LaY$_{3}$As$_{4}$ in Cmmm by HSE06 (remark: doubtful: it includes the strain energy of another functional's geometry) -> formation energy per atom -1.81 eV/atom